Simulation summary

| crystal | space group | system | theory | remark | result |
|---|---|---|---|---|---|
| HfNi2Si2 | I4/mmm | Ni-site Pb, x_Pb = 10% | r2SCAN+SOC | - | density of states within about 0.4 eV of the Fermi level 0.389 states/eV per atom |
| CoNi3CuAl5 | P4mm | neutral Ni vacancy (site 2 of 3), supercell size: 40 atoms | BEEF-vdW | - | density of states within about 0.4 eV of the Fermi level 0.390 states/eV per atom; spin polarisation near the Fermi level 3.45 %; net spin moment of the cell 1.76 μB; largest spin moment on one atom 0.509 μB |
| MnRuBi3P | Pm | - | DFT-PBEsol | not the ground state | density of states within about 0.4 eV of the Fermi level 0.673 states/eV per atom; spin polarisation near the Fermi level -28.12 %; largest spin moment on one atom 2.367 μB; energy of mixing from MnRuP4 and MnRuBi4 in the P2/m structure 110.4 meV/atom |
| MgLa2Zn4In3 | C222 | In-site Pb (4-fold site), 1 out of 9 | r2SCAN+SOC | - | density of states within about 0.4 eV of the Fermi level 0.342 states/eV per atom |
| Ti3TaAl2C2 | P3m1 | B substituting for C (next to 6 Ti), 12.5% B | DFT-PBEsol | - | density of states within about 0.4 eV of the Fermi level 0.404 states/eV per atom |
| CrV2S4 | P-1 | vanadium-site Zr, 1 out of 8 | DFT-PBEsol | - | density of states within about 0.4 eV of the Fermi level 0.607 states/eV per atom; spin polarisation near the Fermi level -1.71 %; net spin moment of the cell 0.515 μB; largest spin moment on one atom 2.231 μB |
| Ti2FeIr2PdAl2 | P-4m2 | - | DFT (LDA) | - | density of states within about 0.4 eV of the Fermi level 0.560 states/eV per atom; spin polarisation near the Fermi level 25.39 %; largest spin moment on one atom 0.740 μB |
| La4Ni3Sb8 | Fmm2 | - | DFT-HSE06 | - | density of states within about 0.4 eV of the Fermi level 0.397 states/eV per atom |